Computed values

MgZnO2 (Pmc21) with Mo on 3.12% of the Mg sites (6.6×10²⁰ cm⁻³), ordered alloy, periodic array of neutral dopants, at the undoped r2SCAN lattice, site symmetry 1, no spin-orbit coupling / LAK on r2SCAN geometries (remark: not checked against measurements; another form is close in energy, and other methods may prefer it) / mean energy of the lowest majority-spin Mo d level in the conduction band (above the valence band edge): 4.03 eV / bottom of the lowest majority-spin Mo d level in the conduction band (above the valence band edge): 3.99 eV / top of the lowest majority-spin Mo d level in the conduction band (above the valence band edge): 4.10 eV / filling of the lowest majority-spin Mo d level in the conduction band: 0.0 % / share on Mo of the lowest majority-spin Mo d level in the conduction band: 62 %